Simulation summary

Al on In's site with added H near the interface of amorphous Al2O3 on amorphous In3GaZn2O8, 0.1 Å into the amorphous Al2O3 from interface 1 by HISS (remark: one site in one model; a metastable level in HSE06; its depth differs with its charge; the same calculation in HSE06 missed its lab check) → transition level above valence band of amorphous In3GaZn2O8 (+3/+2) 1.62 eV
near-interfacial V_In in an amorphous HfO₂/In₃GaZn₂O₈ bilayer, both layers amorphous, in the amorphous In₃GaZn₂O₈, 3.2 Å away from interface 1 by TASK (remark: one site in one model; the glass itself may hold the carrier; includes a wider rearrangement of the stack; the same calculation in HSE06 missed its lab check) → transition level above valence band of amorphous In3GaZn2O8 (+1/0) 0.45 eV, transition level above valence band of amorphous In3GaZn2O8 (0/-1) 0.25 eV